Computed values

With r²SCAN, we obtain for CuAgScY (space group F-43m) a heat of formation of -0.24 eV per atom. Calculations on Au3Ag (space group P-6m2) with PET-OMat-S (machine-learned potential) yield a heat of formation of -0.03 eV per atom. With r²SCAN, we obtain for RhTi2Si2 (space group C2/m) a heat of formation of -0.88 eV per atom. With TM, we obtain for Sc4CN (space group C2/m) (remark: doubtful: it includes the strain energy of another functional's geometry) a heat of formation of -0.95 eV per atom. Calculations on Fe2VS4 (space group Pm) with PET-OMat-S (machine-learned potential) yield a heat of formation of -0.57 eV per atom. With MS-PBEl, we obtain for PtPdV6Ge4 (space group Pm) (remark: doubtful: it includes the strain energy of another functional's geometry) a heat of formation of -0.36 eV per atom. With PBEsol, we obtain for Zn6SiGe2O12 (space group P1) a heat of formation of -1.76 eV per atom. Calculations on Ir2BaAs2 (space group I4/mmm) with MS-PBEl (remark: doubtful: it includes the strain energy of another functional's geometry) yield a heat of formation of -0.65 eV per atom. Calculations on Ge2Bi2Se5 (space group Cm) with r²SCAN yield a heat of formation of -0.27 eV per atom. Calculations on BaGe7As12 (space group R-3) with SevenNet-l3i5 (machine-learned potential) yield a heat of formation of -0.15 eV per atom. With r²SCAN, we obtain for Fe2SrO6 (space group P-31m) (remark: doubtful: two programs disagree under PBEsol) a heat of formation of -1.75 eV per atom. Calculations on an ultrathin sheet of ordered In0.75Ga0.25Te0.25Se0.75 with PBEsol yield a heat of formation of -0.42 eV per atom. With HSE06, we obtain for ordered Mg0.2Cd0.8S0.6Te0.1Se0.3 (space group Pm) a heat of formation of -0.83 eV per atom. With PBEsol+D3, we obtain for Cu4Sn3Pb5 (space group P-43m) (remark: doubtful: it includes the strain energy of another functional's geometry) a heat of formation of 0.14 eV per atom. With HSE06, we obtain for antifluorite Li2O a heat of formation of -1.89 eV per atom. Experiment gives it a formation enthalpy of -599.1 kJ/mol, or -2.07 eV/atom (anti-CaF2 type). Calculations on Ni2RhFe (space group P4/mmm) with r²SCAN-L (remark: doubtful: it includes the strain energy of another functional's geometry) yield a heat of formation of -0.06 eV per atom. With r²SCAN, we obtain for Zn6Cu6Mg (space group P6/mmm) a heat of formation of -0.08 eV per atom. Calculations on an ultrathin sheet of GeP (space group R3m) (1L nanosheet) with r²SCAN (remark: doubtful: it includes the strain energy of another functional's geometry) yield a heat of formation of -0.01 eV per atom. With r²SCAN, we obtain for AuPt3Zr2Hf2 (space group I4mm) a heat of formation of -0.84 eV per atom. With PBEsol, we obtain for Ru2MgGe2 (space group I4/mmm) a heat of formation of -0.23 eV per atom. With r²SCAN+rVV10, we obtain for PbCaSr2S4 (space group P2/m) a heat of formation of -2.08 eV per atom. With AM05, we obtain for ordered Sc2Te2.5Se0.5 (space group C2) (remark: doubtful: it includes the strain energy of another functional's geometry) a heat of formation of -1.27 eV per atom. With HSE06, we obtain for GeSi5 (space group P2/c) a heat of formation of 0.01 eV per atom. Calculations on ordered PdSe1.25S0.75 (space group R3) with PBEsol yield a heat of formation of -0.28 eV per atom. With r²SCAN, we obtain for MoCrP4 (space group Cm) a heat of formation of -0.42 eV per atom. Calculations on Al2AgAu2Mg (space group P-3m1) with LDA (remark: doubtful: it includes the strain energy of another functional's geometry) yield a heat of formation of -0.44 eV per atom. Calculations on RhNb3 (space group Fm-3m) with PET-MAD-S 1.6 (machine-learned potential) yield a heat of formation of -0.21 eV per atom. Calculations on HfTe3Se (space group Ama2) with HSE06 yield a heat of formation of -0.66 eV per atom. With r²SCAN+SOC, we obtain for SnPt2Y2 (space group P4/mbm) a heat of formation of -1.19 eV per atom. Calculations on Y2Mg3 (space group P4/mmm) with r²SCAN+D3(BJ)-ATM (remark: doubtful: it includes the strain energy of another functional's geometry) yield a heat of formation of -0.10 eV per atom. With HSE06, we obtain for InGa4P2As3 (space group I-4m2) a heat of formation of -0.44 eV per atom. Calculations on Al5FeMn4 (space group P4/mmm) with r²SCAN (remark: doubtful: it includes the strain energy of another functional's geometry) yield a heat of formation of -0.25 eV per atom.